Computed values

We ran r2SCAN on NaZnP (#129) and found that its formation energy is -0.53 eV/atom.
Measurements on CsSH (Pm-3m) find a formation enthalpy of -263 kJ/mol (298 K). We ran r²SCAN+rVV10 on CsSH (I4/m) and found that its formation energy is -0.97 eV/atom.
When Sc4AgCd3 (#123) is calculated with r2SCAN, the formation energy is -0.31 eV/atom.
When Nd2O2(O2) (#12) is calculated with HSE06, the formation energy is -2.92 eV/atom.